DFT results

* amorphous HfO₂ surface with an OH density of 6.7 nm⁻², reaction [C5H7O2]* + Hf(NMe2)4 → NMe2* + [C5H7O2]Hf(NMe2)3* (Hf(NMe2)4 = tetrakis(dimethylamido)hafnium) at a full inhibitor layer of acetylacetone (enol) (bound by Hacac + OH* → C5H7O2* + H2O; 3.3 per nm²), 1.19 nm² cell, gas at 10 Pa: transition-state theory on optB88-vdW//r2SCAN+rVV10 (remark: not checked against measurements; from a constrained structure, not a true saddle; one patch of a glass that a learned potential made; with estimated vibrations) Arrhenius activation energy Ea with the adsorbed state as initial state, T = 250 °C 2.11 eV, base-10 logarithm of the unimolecular rate constant from the adsorbed state in s⁻¹ at 250 °C -11.6, base-10 logarithm of the reactive sticking coefficient, 250 °C -22.1
* bare Ru(0001), reaction Hf(MeCp)2Me(OMe) → C14H19HfO* + H* (by C-H scission; Hf(MeCp)2Me(OMe) = methoxo(methyl)bis(methylcyclopentadienyl)hafnium) at a full inhibitor layer of trimethoxy(propyl)silane (bound by Si(nPr)(OMe)3 → SiC6H15O3* + ½ H2; 1.9 per nm²), less one molecule per cell,, 1.57 nm² cell, gas at 10 Pa: transition-state theory on r2SCAN+rVV10 (remark: not checked against measurements; an unconfirmed saddle; other bonds change too; with estimated vibrations) Arrhenius activation energy Ea with the adsorbed state as initial state, T = 250 °C 0.75 eV, log10 of the prefactor of the reaction from the adsorbed state in s⁻¹ at 250 °C 13.1, base-10 logarithm of the unimolecular rate constant from the adsorbed state in s⁻¹ at 250 °C 5.9, decadic logarithm of the reverse reaction rate constant, k in s⁻¹, at 250 °C 3.2, base-10 logarithm of the reactive sticking coefficient, 250 °C 0.0
* amorphous SiO2 with 4.1 OH per nm², reaction [C2H3O2]* + Mo(C6H6)2 → [C2H3O2]Mo(C6H6)* + C6H6 at a full inhibitor layer of acetic acid (bound by AcOH + OH* → C2H3O2* + H2O; 3.4 per nm²), less one molecule per cell,, 1.45 nm² cell, gas at 10 Pa: transition-state theory on rev-vdW-DF2//r2SCAN+rVV10 (remark: not checked against measurements; from a constrained structure, not a true saddle; one patch of a glass that a learned potential made; the slab has a lower form; with estimated vibrations) Arrhenius activation energy Ea with the adsorbed state as initial state, T = 250 °C 1.64 eV, base-10 logarithm of the unimolecular rate constant from the adsorbed state in s⁻¹ at 250 °C -3.8
* pristine W(110), reaction Ru(tmm)(CO)3 → C7H5O3Ru* + H* (by C-H scission; Ru(tmm)(CO)3 = tricarbonyl(trimethylenemethane)ruthenium) at a full inhibitor layer of butanethiol (bound by BuSH → C4H9* + S* + ½ H2; 2.7 per nm²), 1.48 nm² cell, gas at 10 Pa: transition-state theory on optB88-vdW//r2SCAN+rVV10 (remark: not checked against measurements; an unconfirmed saddle; the inhibitors move aside, over an unknown barrier; with estimated vibrations) Arrhenius activation energy Ea with the adsorbed state as initial state, T = 250 °C 0.85 eV, base-10 logarithm of the unimolecular rate constant from the adsorbed state in s⁻¹ at 250 °C 2.1, decadic logarithm of the reverse reaction rate constant, k in s⁻¹, at 250 °C 5.6, base-10 logarithm of the reactive sticking coefficient, 250 °C -9.4
* NH₂/NH-terminated amorphous Si₃N₄ (4.3 NH₂/nm², 4.3 NH/nm²), reaction [C2H3O2]* + Ru(PhEt)(Et-chd) → [C2H3O2]Ru(PhEt)* + Et-chd (Ru(PhEt)(Et-chd) = (1-ethyl-1,4-cyclohexadiene)(ethylbenzene)ruthenium) at a full inhibitor layer of acetic acid (bound by AcOH + NH2* → C2H3O2* + NH3; 4.3 per nm²), 1.16 nm² cell, gas at 10 Pa: transition-state theory on ωB97M-V//r2SCAN+rVV10 (remark: not checked against measurements; crowded by its periodic images; from a constrained structure, not a true saddle; its edge-sharing tetrahedra may be unusually reactive; one patch of a glass that a learned potential made; the products lie above the transition state; the slab has a lower form; with estimated vibrations) Arrhenius activation energy Ea with the adsorbed state as initial state, T = 250 °C 2.66 eV, base-10 logarithm of the unimolecular rate constant from the adsorbed state in s⁻¹ at 250 °C -10.2
* pristine Cu(111), reaction Hf(NEtMe)4 → C12H31HfN4* + H* (by C-H scission; Hf(NEtMe)4 = tetrakis(ethylmethylamido)hafnium), 1.48 nm² cell, gas at 10 Pa: transition-state theory on rev-vdW-DF2//r2SCAN+rVV10 (remark: this method missed its lab check on sticking probabilities; with estimated vibrations) Arrhenius activation energy Ea with the adsorbed state as initial state, T = 250 °C 0.43 eV, base-10 logarithm of the unimolecular rate constant from the adsorbed state in s⁻¹ at 250 °C 9.5, decadic logarithm of the reverse reaction rate constant, k in s⁻¹, at 250 °C 10.2, base-10 logarithm of the reactive sticking coefficient, 250 °C -0.4
* a-Al₂O₃ with 7.2 F/nm², reaction Ru(tmm)(CO)3 → Ru(tmm)(CO)2* + CO (Ru(tmm)(CO)3 = tricarbonyl(trimethylenemethane)ruthenium), 1.11 nm² cell, gas at 10 Pa: transition-state theory on rev-vdW-DF2//r2SCAN+rVV10 (remark: this method missed its lab check on sticking probabilities; one patch of a glass that a learned potential made; the slab has a lower form) Arrhenius activation energy Ea with the adsorbed state as initial state, T = 250 °C 1.64 eV, base-10 logarithm of the unimolecular rate constant from the adsorbed state in s⁻¹ at 250 °C -2.8, decadic logarithm of the reverse reaction rate constant, k in s⁻¹, at 250 °C 10.8, base-10 logarithm of the reactive sticking coefficient, 250 °C -12.4
* a-MoO₃ with 4.1 OH/nm² (Mo native oxide model), reaction O-H* + HfCl4 → O-HfCl3* + HCl at a full inhibitor layer of butanethiol (bound by BuSH + OH* → C4H9S* + H2O; 4.1 per nm²), less one molecule per cell,, 1.46 nm² cell, gas at 10 Pa: transition-state theory on rev-vdW-DF2//r2SCAN+rVV10 (remark: not checked against measurements; from a constrained structure, not a true saddle; one patch of a glass that a learned potential made; the products lie above the transition state; with estimated vibrations) Arrhenius activation energy Ea with the adsorbed state as initial state, T = 250 °C 0.52 eV, base-10 logarithm of the unimolecular rate constant from the adsorbed state in s⁻¹ at 250 °C 8.1, base-10 logarithm of the reactive sticking coefficient, 250 °C -0.6
* pristine Mo(110), reaction MoOCl4 → MoCl4* + O* at a full inhibitor layer of butanethiol (bound by BuSH → C4H9S* + ½ H2; 5.9 per nm²), 1.54 nm² cell, gas at 10 Pa: transition-state theory on optB88-vdW//r2SCAN+rVV10 (remark: not checked against measurements; each molecule is taken to wait as the bound ion; from a constrained structure, not a true saddle; the adsorbed precursor is ionized, so this holds only at about one per cell; the inhibitors move aside, over an unknown barrier; the top may be a constrained point on the way into the layer; with estimated vibrations) Arrhenius activation energy Ea with the adsorbed state as initial state, T = 400 °C 1.52 eV, base-10 logarithm of the unimolecular rate constant from the adsorbed state in s⁻¹ at 400 °C 0.8, log10(forward TOF / s⁻¹) at 400 °C, without the back reaction 0.5
* clean TiN(100), reaction WF6 → WF5* + F* at a full inhibitor layer of bis(dimethylamino)dimethylsilane (bound by SiMe2(NMe2)2 → SiC4H12N* + C2H6N*; 1.1 per nm²), less one molecule per cell,, 1.78 nm² cell, gas at 10 Pa: transition-state theory on optB88-vdW//r2SCAN+rVV10 (remark: not checked against measurements; its electronic state is in doubt; with estimated vibrations) Arrhenius activation energy Ea with the adsorbed state as initial state, T = 400 °C 0.61 eV, base-10 logarithm of the unimolecular rate constant from the adsorbed state in s⁻¹ at 400 °C 8.7, decadic logarithm of the reverse reaction rate constant, k in s⁻¹, at 400 °C 0.7, base-10 logarithm of the reactive sticking coefficient, 400 °C 0.0